Calculations on tetragonal BaCu$_2$B$_2$ (I4/mmm, No. 139) with OFR2 (remark: doubtful: it includes the strain energy of another functional's geometry) yield a ΔE$_f$ of 0.16 eV atom⁻¹.